At the r2SCAN on HSE06 geometries level, a pair made of a C dopant on a N site and a C dopant on a Si site in β-silicon nitride (P63/m) (charge 0, spin 1/2, on the N site with 3 Si at a mean 1.73 Å, about Cs symmetry, nucleus: N with 1 C at 1.53 Å and 2 Si at 1.77 Å, 2.51 Å from the atom with the most spin, mean of 2 alike) (remark: the sign means little, as η is near 1) shows a C_Q(¹⁴N) of -3.96 MHz.
At the r2SCAN on HSE06 geometries level, Si on Ga's site next to a vacancy of Ga in wurtzite GaN (P63mc) (charge 0, spin 1, about C1 symmetry, nucleus: N with 3 Ga at 1.91 to 1.93 Å, 3.6 Å from the atom with the most spin) (remark: the ground state is unsure) shows a C_Q(¹⁴N) of 3.64 MHz and a net unpaired spin inside the atomic Voronoi polyhedron of 0.789 electrons.